First-principles data

At the rev-vdW-DF2 level, NH₂N* → NHN* + H* on the Mo/N-terminated β-Mo₂N(001) surface (remark: this method missed its lab check) shows an activation barrier from the adsorbed reactant of 0.76 eV. At the RPBE//r²SCAN+rVV10 level, the etch step (*Ge)GeF3 + HF(g) → *GeH + GeF4(g) (HF breaking the last Ge-Ge back bond; once the site has reacted with 2 F2) on Ge(100)-(2×1), with one F on each dimer atom (1.28 nm² cell) (remark: r2SCAN+rVV10 missed its lab check on barriers; a higher saddle may lie on the way) shows an activation barrier (from the adsorbed state) of 1.93 eV and a transition-state energy (relative to the separated reactants) of 1.77 eV. According to DFT-r2SCAN, C (space group Fd3̄m) (constant hydrostatic P = 8 GPa, tension ∥ [100], other σij relaxed, σ and ε referenced to the state under P alone) (remark: on a k-mesh that may miss the band edges) has a calculated band gap (at 42.5% tensile strain) of 0.00 eV and a calculated band gap (at 45% tensile strain) of 0.00 eV. According to DFT-HSE06, a Si dangling bond (backed by three O) with added OH near the interface of SiO2 on Si(110) (a-SiO₂ side of interface 2, d = 4.3 Å) (remark: one site in one model) has a net spin moment (charge state 0) of 0.00 μB. According to transition-state theory on r²SCAN+rVV10, the etch step *Mo + *O → MoO(g) (the Mo is an adatom, and takes O from the terrace) on Mo(110) with 0.9 O per nm² on its terrace (1.12 nm² cell) (remark: not checked against measurements; a higher saddle may lie on the way; the products lie above the transition state) has a log10 of the rate constant of crossing the barrier in s⁻¹ (25 °C) of -3.7, a log10 of the rate constant of crossing the barrier in s⁻¹ (250 °C) of 3.3 and a log10 of the rate constant of crossing the barrier in s⁻¹ (600 °C) of 7.0. At the transition-state theory on r²SCAN+rVV10 level, the reaction Ru(tmm)(CO)3 → Ru(tmm)(CO)2* + CO* (Ru(tmm)(CO)3 = tricarbonyl(trimethylenemethane)ruthenium) at a full inhibitor layer of N,N-dimethylaniline (bound by PhNMe2 → C8H10N* + ½ H2; 1.9 per nm²) on bare Ru(0001) surface (lateral cell area 1.57 nm², under 10 Pa of gas) (remark: not checked against measurements; from a constrained structure, not a true saddle; the inhibitors move aside, over an unknown barrier; the top may be a constrained point on the way into the layer; with estimated vibrations) shows a Arrhenius activation energy of the reaction from the adsorbed state (250 °C) of 1.13 eV, a log10 of the prefactor of the reaction from the adsorbed state in s⁻¹ (250 °C) of 12.5, a log10 of the rate constant of the reaction from the adsorbed state in s⁻¹ (250 °C) of 1.5, a log10 of the reverse rate constant in s⁻¹ (250 °C) of -4.4 and a log10 of the reaction probability per collision (250 °C) of -11.2. At the HSE06 on r²SCAN geometries level, an O atom (bonded to 3 In and 1 Ga at 1.96 to 2.27 Å) in In-Ga-O in the amorphous phase (In:Ga at. ratio 2:1) (non-defective cell, melt-quench realization 2) (remark: such values missed their lab check; a learned potential made the glass) shows a quadrupole coupling C_Q of ¹⁷O of -2.51 MHz. According to transition-state theory on optB88-vdW//r²SCAN+rVV10, the reaction N-H* + WCl5 → N-WCl4* + HCl at a full inhibitor layer of acetic acid (bound by AcOH + NH2* → C2H3O2* + NH3; 4.3 per nm²), less one molecule per cell, on a-Si₃N₄ with an areal density of 4.3 per nm² for NH₂ and 4.3 per nm² for NH (lateral cell area 1.16 nm², under 10 Pa of gas) (remark: not checked against measurements; an unconfirmed saddle; its edge-sharing tetrahedra may be unusually reactive; one patch of a glass that a learned potential made; the slab has a lower form; with estimated vibrations) has a log10 of the net rate per site in s⁻¹, ignoring competing reactions (250 °C) of -2.1, a log10 of the net rate per site in s⁻¹, ignoring competing reactions (400 °C) of -1.9 and a log10 of the net rate per site in s⁻¹, ignoring competing reactions (550 °C) of -1.7. According to transition-state theory on RPBE//r²SCAN+rVV10, the ligand transfer Cl* + Hhfac → hfac* + HCl, which hands hfac to a top Hf atom (originally bonded to 4 O and 3 Cl) on surface-chlorinated monoclinic HfO₂(1̄11) (Cl coverage: 9.2 atoms/nm²) (1.31 nm^2 surface supercell) (remark: r2SCAN+rVV10 missed its lab check on barriers; a lower path may exist; includes the strain of a crowded layer; the saddle may be that of another motion) has a log10 of the rate of crossing the barrier in s⁻¹ (from the gas at 1 Torr, per free site, 150 °C) of -25.3, a log10 of the rate of crossing the barrier in s⁻¹ (from the gas at 1 Torr, per free site, 250 °C) of -20.5 and a log10 of the rate of crossing the barrier in s⁻¹ (from the gas at 1 Torr, per free site, 350 °C) of -17.2. At the r²SCAN+rVV10 level, HfO₂:Si in the polar orthorhombic phase at 6.25% cation substitution, the dopants filling adjacent (010) cation planes in turn (Hf₃₀Si₂O₆₄ cell at its equilibrium lattice parameters) (remark: not checked against measurements) shows a lattice constant a of 5.253 Å, a lattice constant b of 4.994 Å and a lattice constant c of 5.026 Å. At the scalar-relativistic r²SCAN level, an isolated pair of neutral Mg and Ba atoms (lowest electronic state found, positive if the Ba end is positive) shows a dipole moment (1.8 Å apart) of 5.82 D, a dipole moment (2 Å apart) of 6.17 D, a dipole moment (2.2 Å apart) of 6.41 D, a dipole moment (2.4 Å apart) of 6.63 D, a dipole moment (2.6 Å apart) of 6.88 D and a dipole moment (2.8 Å apart) of 7.12 D. At the r²SCAN+rVV10 level, the Ni(111) surface carrying 4.8 adsorbed hydrogen atoms per nm², with no termination before adsorption (0.62 nm^2 surface supercell) (remark: this method missed its lab check on level shifts) shows a work function of 5.04 eV and a change in work function from the unmodified surface of 0.10 eV. At the RPBE level, a lone Co adatom on TiN(111) with O filling all the sites that the next N layer would occupy (non-reacted adsorption configuration) (remark: the same calculation in r2SCAN+rVV10 missed its lab check; an idealized termination) shows a binding energy against the free atom (positive if bound) of 2.07 eV. According to r²SCAN+rVV10//rev-vdW-DF2, the decomposition of the PF adsorbate to F and P adatoms on silicon-terminated CoSi₂(111) (remark: the same calculation in rev-vdW-DF2 missed its lab check) has an activation barrier from the adsorbed reactant of 0.44 eV. According to ωB97M-V//r²SCAN+rVV10, the etch step (*Si)SiCl3 + HCl(g) → *SiH + SiCl4(g) (HCl breaking the last Si-Si back bond; once the site has reacted with 2 HCl) on Si(111):H with one H per top Si (1.15 nm^2 surface supercell) (remark: not checked against measurements; other bonds change too) has a reaction energy (from the separated reactants to the adsorbed products, before desorption) of -0.88 eV. According to DFT-r2SCAN, an In atom (bonded to 5 O; 1.82 Å from the defect) at an O vacancy (charge 0; the missing O was bonded to 3 In; nearest metals In at 1.7 Å, In at 1.8 Å, In at 2.1 Å, Zn at 3.1 Å and In at 3.2 Å) in glassy InGaZnO₄ (remark: not checked against measurements; a learned potential made the glass; with the core hole its sign may differ) has an initial-state In 1s binding-energy shift (relative to its element's mean in the defect-free film) of 0.58 eV and an initial-state In 1s binding-energy shift (relative to the same atom without the defect) of 0.33 eV.